Simulation summary

compound  symmetry  system  method  remark  result
zinc-blende InP  F-43m  O on P's site next to Si on In's site, charge +2, Cs symmetry, local vibrational mode: the highest of 7 found about its light atoms, mainly a stretch of Si-O  r2SCAN  the defect has a further local mode, which wasn't calculated  fractional contribution of the defect's oxygen atom to the kinetic energy of the mode 0.63; fractional contribution of the defect's silicon atom to the kinetic energy of the mode 0.37; displacement angle θ relative to ⟨111⟩ (defect O) 11 deg
wurtzite GaN  P63mc  Li on Ga's site next to Mg on Ga's site, charge -1, C1 but nearly Cs symmetry, local vibrational mode: the 4th highest of 5, in a phonon gap  r2SCAN  -  fractional contribution of the defect's lithium atom to the kinetic energy of the mode 0.37; squared amplitude of the normalised mass-weighted eigenvector on one N atom at a distance of 1.95 Å from the defect Li 0.15; squared amplitude of the normalised mass-weighted eigenvector on one N atom at a distance of 2.05 Å from the defect Li 0.12; fractional contribution of a nearby gallium atom to the kinetic energy of the mode (greater of 2 such contributions) 0.07; modal KE fraction (nearby Ga, lower value of 2) 0.07; squared amplitude of the normalised mass-weighted eigenvector on one N atom at a distance of 2.01 Å from the defect Li 0.02
alpha-quartz GeO₂  P3₁21  Hᵢ defect, charge +1, C1 symmetry, local vibrational mode: the 3rd highest of 3, a bend or wag of H across its bond to O, in a phonon gap  r2SCAN  -  fractional contribution of the defect's hydrogen atom to the kinetic energy of the mode 0.79; squared amplitude of the normalised mass-weighted eigenvector on one O atom at a distance of 0.99 Å from the defect H 0.08; kinetic energy fraction of the mode localized on an O atom near the defect 0.04; inclination to the c axis of the motion of the hydrogen atom in the defect 39 deg
hexagonal La₂O₃  P3̄m1  (Al_La + Va_La) complex, charge -3, C1 but nearly Cs symmetry, local vibrational mode: the 4th highest of 4, mainly a stretch of O-Al  r2SCAN  -  squared amplitude of the normalised mass-weighted eigenvector on one O atom at a distance of 1.82 Å from the defect Al 0.41; fractional contribution of the defect's aluminum atom to the kinetic energy of the mode 0.26; squared amplitude of the normalised mass-weighted eigenvector on one O atom at a distance of 1.81 Å from the defect Al 0.14; squared amplitude of the normalised mass-weighted eigenvector on one O atom at a distance of 1.79 Å from the defect Al 0.03; inclination to the c axis of the motion of the aluminum atom in the defect 43 deg
HfO2  Pca21  C on O's site next to Sc on Hf's site, charge +2, at a 3-fold site of O, C1 symmetry, local vibrational mode: the highest of 2  r2SCAN  -  fractional contribution of the defect's carbon atom to the kinetic energy of the mode 0.68; squared amplitude of the normalised mass-weighted eigenvector on one O atom at a distance of 1.40 Å from the defect C 0.20; squared amplitude of the normalised mass-weighted eigenvector on one O atom at a distance of 1.41 Å from the defect C 0.11